Computed values

4H-SiC (P63mc), interstitial N next to interstitial N, 4H polytype, charge -1, spin 1/2, about C1 symmetry, nucleus: Si with 4 C at 1.90 to 1.99 Å and 1 N at 1.97 Å, 1.97 Å from the atom with the most spin by r2SCAN on HSE06 geometries (remark: this charge is never the stable one) → Voronoi spin population of the atom 0.009 electrons
diamond cubic Si, Os at an interstitial site (Os$_\text{i}$), charge 0, spin 1, about Td symmetry, nucleus: Si with 4 Si at 2.35 to 2.36 Å, 8.17 Å from the atom with the most spin, mean of 12 alike by PBEsol on HSE06 geometries → Voronoi spin population of the atom 0.005 electrons
β-Si3N4 (P63/m), interstitial C, charge -1, spin 1/2, about Cs symmetry, nucleus: C with 1 N at 1.47 Å and 3 Si at 1.84 to 1.85 Å, part of the defect, 1.47 Å from the atom with the most spin by r2SCAN on HSE06 geometries → Voronoi spin population of the atom 0.026 electrons
HfO2 (Pca21), vacancy of Hf next to a vacancy of O, charge -3, spin 1/2, on the O site with 3 Hf at a mean 2.10 Å, about C1 symmetry, nucleus: Hf with 6 O at 2.01 to 2.24 Å, 3.5 Å from the atom with the most spin by DD-PBE0 on HSE06 geometries (remark: the electron may be partly the host's own) → Voronoi spin population of the atom 0.252 electrons